- amorphous InGaZnO4 of low density (4.75 g/cm³), O atom (bonded to 2 Ga and 1 Zn at 1.83 to 1.99 Å) (the lower in coupling of 2 such), defect-free, quenched sample 4: LAK on r2SCAN geometries (remark: such values missed their lab check; a learned potential made the glass; the sign means little, as η is near 1) ¹⁷O C_Q 3.82 MHz